First-principles data

Q: What does r²SCAN+rVV10 give for AlN, layered hexagonal, buckling suppressed by constraint, cation-site dopants Mg (8.33%) and Si (8.33%) (clamped to the wurtzite phase's (0001) plane at 0% biaxial strain, one quasi-random Al40Mg4Si4N48 cell)?
A: The effective coordination number of Al is 3.6, the average bond length of Al is 1.825 Å, the effective coordination number of Mg is 3.9, the average bond length of Mg is 1.939 Å, the effective coordination number of Si is 3.5 and the average bond length of Si is 1.735 Å.